Q: What does r²SCAN + transition-state theory with a kT/h prefactor give for a Si dangling bond (backed by two Si and one Ge, a model of the Pb1 centre) near the interface of SiO2/Si0.5Ge0.5(001) strained to Si (1.0 Å into the Si0.5Ge0.5 from interface 1, total charge 0, reaction: Si-H → H in one of that atom's back bonds) (remark: one path at one site in one model; the same calculation in HSE06 missed its lab check)?
A: The order of magnitude, log10(k/s⁻¹), of the forward rate with zero-point vibrational energy correction at 125 °C is -10.7 and the order of magnitude, log10(k/s⁻¹), of the forward rate with zero-point vibrational energy correction at 400 °C is -0.8.

Task: estimate the HISS + transition-state theory with a kT/h prefactor result for a regular Hf-O bond near the interface of HfSiO4 on Si(001) (1.4 Å into the amorphous HfSiO4 from interface 1, the upper (001) face of Si against HfSiO4, total charge 0, reaction: Hf-O + H2 → Hf-H + H-O) (remark: one path at one site in one model; not checked against measurements).
Answer: order of magnitude, log10(k/s⁻¹), of the forward rate with zero-point vibrational energy correction at 125 °C -19.8, order of magnitude, log10(k/s⁻¹), of the forward rate with zero-point vibrational energy correction at 400 °C -6.2, common logarithm of the zero-point-corrected back-reaction rate in s⁻¹ at 125 °C 10.5 and common logarithm of the zero-point-corrected back-reaction rate in s⁻¹ at 400 °C 11.7

Task: estimate the HSE06 + transition-state theory with a kT/h prefactor result for O vacancy in the vicinity of the a-SiO2/a-La2O3 interface (5.9 Å into the amorphous SiO2 from interface 1, total charge 0, reaction: Si-Si + HF → Si-F + H-Si) (remark: one path at one site in one model; an end point may not be fully relaxed; not checked against measurements).
Answer: order of magnitude, log10(k/s⁻¹), of the forward rate with zero-point vibrational energy correction at 125 °C 1.6, order of magnitude, log10(k/s⁻¹), of the forward rate with zero-point vibrational energy correction at 400 °C 6.5, common logarithm of the zero-point-corrected back-reaction rate in s⁻¹ at 125 °C -19.9 and common logarithm of the zero-point-corrected back-reaction rate in s⁻¹ at 400 °C -6.3

Task: estimate the r²SCAN + transition-state theory with a kT/h prefactor result for a threefold-coordinated Si atom with one dangling bond and three N neighbours, near the interface between Si3N4 and the polar faces of Al0.25Ga0.75N (5.1 Å into the amorphous Si3N4 from interface 2, the N face, (000-1), of Al0.25Ga0.75N against Si3N4, total charge 0, reaction: Si-H → bare Si + H on a nearby anion) (remark: one path at one site in one model; not checked against measurements).
Answer: order of magnitude, log10(k/s⁻¹), of the forward rate with zero-point vibrational energy correction at 125 °C -12.6, order of magnitude, log10(k/s⁻¹), of the forward rate with zero-point vibrational energy correction at 400 °C -1.9, common logarithm of the zero-point-corrected back-reaction rate in s⁻¹ at 125 °C 7.0 and common logarithm of the zero-point-corrected back-reaction rate in s⁻¹ at 400 °C 9.6

Q: What does HSE06 + transition-state theory with a kT/h prefactor give for a Si DB with three O nearest neighbours near the Si(001)/SiO2 interface (model #4) (3.8 Å into the amorphous SiO2 from interface 1, total charge +1, reaction: Si-H + H on an anion → bare Si + H2) (remark: one path at one site in one model; the bonds that change differ from those named; the reactants have a lower arrangement; this method missed its lab check)?
A: The order of magnitude, log10(k/s⁻¹), of the forward rate with zero-point vibrational energy correction at 125 °C is 7.9 and the order of magnitude, log10(k/s⁻¹), of the forward rate with zero-point vibrational energy correction at 400 °C is 10.2.

Q: What does r²SCAN + transition-state theory with a kT/h prefactor give for a Ge dangling bond (backed by two Ge and one Si) near the interface of SiO2 on relaxed Si0.25Ge0.75(001) (0.5 Å into the Si0.25Ge0.75 from interface 2, total charge 0, reaction: Ge-H + H2O → Ge-OH + H2) (remark: one path at one site in one model; not checked against measurements)?
A: The order of magnitude, log10(k/s⁻¹), of the forward rate with zero-point vibrational energy correction at 125 °C is -11.3 and the order of magnitude, log10(k/s⁻¹), of the forward rate with zero-point vibrational energy correction at 400 °C is -1.2.

Q: What does HSE06 + transition-state theory with a kT/h prefactor give for dangling bond on a silicon atom with two Si and one O nearest neighbors, in the vicinity of the HfO2/Si(001) interface (0.4 Å into the Si from interface 1, the upper (001) face of Si against HfO2, total charge 0, reaction: Si-H + NH3 → Si-NH2 + H2) (remark: one path at one site in one model; not checked against measurements)?
A: The order of magnitude, log10(k/s⁻¹), of the forward rate with zero-point vibrational energy correction at 125 °C is -4.4 and the order of magnitude, log10(k/s⁻¹), of the forward rate with zero-point vibrational energy correction at 400 °C is 2.9.

Q: What does HSE06 + transition-state theory with a kT/h prefactor give for an O vacancy near the interface of SiO2 on the polar faces of 4H-SiC (model 3) (5.6 Å into the amorphous SiO2 from interface 1, the Si face, (0001), of 4H-SiC against SiO2, total charge 0, reaction: Si-Si + H2 → Si-H + H-Si) (remark: one path at one site in one model; may include a change elsewhere in the stack; not checked against measurements)?
A: The order of magnitude, log10(k/s⁻¹), of the forward rate with zero-point vibrational energy correction at 125 °C is -12.2, the order of magnitude, log10(k/s⁻¹), of the forward rate with zero-point vibrational energy correction at 400 °C is -1.7, the common logarithm of the zero-point-corrected back-reaction rate in s⁻¹ at 125 °C is -29.2 and the common logarithm of the zero-point-corrected back-reaction rate in s⁻¹ at 400 °C is -11.7.

Q: What does RPBE + transition-state theory with a kT/h prefactor give for a •N≡Ga3 center near the SiO2 interface with polar GaN surfaces (0.9 Å into the GaN from interface 2, the N face, (000-1), of GaN against SiO2, total charge 0, reaction: N-H → bare N + H on a nearby anion) (remark: one path at one site in one model; not checked against measurements)?
A: The order of magnitude, log10(k/s⁻¹), of the forward rate with zero-point vibrational energy correction at 125 °C is 1.4 and the order of magnitude, log10(k/s⁻¹), of the forward rate with zero-point vibrational energy correction at 400 °C is 6.4.

Task: estimate the r²SCAN+rVV10 + transition-state theory with a kT/h prefactor result for a •O=Hf2 center near the interface of a-HfO2 with single-layer MoS2 (1.4 Å into the amorphous HfO2 from interface 2, total charge 0, reaction: O-H + H′2 → O-H′ + HH′) (remark: one path at one site in one model; not checked against measurements).
Answer: order of magnitude, log10(k/s⁻¹), of the forward rate with zero-point vibrational energy correction at 125 °C -2.2, order of magnitude, log10(k/s⁻¹), of the forward rate with zero-point vibrational energy correction at 400 °C 4.2, common logarithm of the zero-point-corrected back-reaction rate in s⁻¹ at 125 °C -2.7 and common logarithm of the zero-point-corrected back-reaction rate in s⁻¹ at 400 °C 3.9

Task: estimate the RPBE + transition-state theory with a kT/h prefactor result for an As dangling bond (backed by two Ga) near the interface of Al2O3 on As-terminated GaAs(001) (0.7 Å into the GaAs from interface 1, the upper As-terminated (001) face of GaAs against Al2O3, total charge 0, reaction: among the atoms of As• + HCl, a step that breaks Cl-H and forms As-H and Al-Cl) (remark: one path at one site in one model; a more direct path may be much lower; not checked against measurements).
Answer: order of magnitude, log10(k/s⁻¹), of the forward rate with zero-point vibrational energy correction at 125 °C 10.8 and order of magnitude, log10(k/s⁻¹), of the forward rate with zero-point vibrational energy correction at 400 °C 11.9

Task: estimate the HSE06 + transition-state theory with a kT/h prefactor result for an ordinary Si-Si bond close to the interface of SiO2 with Si0.75Ge0.25(001) coherently strained to Si (1.5 Å into the Si0.75Ge0.25 from interface 1, total charge +1, reaction: Si-H-Si → Si-Si + H on a nearby anion) (remark: one path at one site in one model; not checked against measurements).
Answer: order of magnitude, log10(k/s⁻¹), of the forward rate with zero-point vibrational energy correction at 125 °C -9.7, order of magnitude, log10(k/s⁻¹), of the forward rate with zero-point vibrational energy correction at 400 °C -0.3, common logarithm of the zero-point-corrected back-reaction rate in s⁻¹ at 125 °C -5.6 and common logarithm of the zero-point-corrected back-reaction rate in s⁻¹ at 400 °C 2.2